* gas-phase reaction HfCpCl3 + HOSiH2OSiH2OH → Hf(OSiH2OSiH2OH)Cl3 + CpH, path: direct proton transfer from the second OH; second reactant: a molecular model of a pair of neighbouring silanols; surface modeled: silica: ωB97X-D3(BJ) transition-state entropy at 298 K and 1 bar (relative to the separated reactants, singlet path, step 2 of 2) -225.8 J/(mol K), zero-point contribution to the transition-state enthalpy (relative to the separated reactants, singlet path, step 2 of 2) -3.7 kJ/mol
* gas-phase ligand exchange Cu(iPr-amd) + Al(CH3)3 → Cu(CH3) + Al(iPr-amd)(CH3)2, iPr-amd: N,N'-diisopropylacetamidinate: ωB97X-D3(BJ) transition-state entropy at 298 K and 1 bar (relative to the separated reactants, singlet path, step 2 of 2) -221.9 J/(mol K), zero-point contribution to the transition-state enthalpy (relative to the separated reactants, singlet path, step 2 of 2) 8.3 kJ/mol
* gas-phase oxidative addition RhCp + Si2H6 → Rh(SiH3)2Cp: ωB97X-D3(BJ) transition-state entropy at 298 K and 1 bar (relative to the separated reactants, triplet path, step 2 of 2) -151.4 J/(mol K), zero-point contribution to the transition-state enthalpy (relative to the separated reactants, triplet path, step 2 of 2) 2.3 kJ/mol
* the gas-phase oxidative addition PtCl2(CO) + H2 → PtH2Cl2(CO): ωB97X-D3(BJ) transition-state entropy at 298 K and 1 bar (relative to the separated reactants, singlet path, step 2 of 2) -108.6 J/(mol K), zero-point contribution to the transition-state enthalpy (relative to the separated reactants, singlet path, step 2 of 2) 10.9 kJ/mol